DFT results

Sc$_3$Al$_3$WO$_{12}$ (space group R3, No. 146) was studied in MN12-SX, where its calculated band gap equals 5.30 eV.
Within PBEsol, Ir5GaAl4 (space group P4/mmm) (on the lattice of Co5GaAl4) is found to have a calculated band gap of 0.00 eV.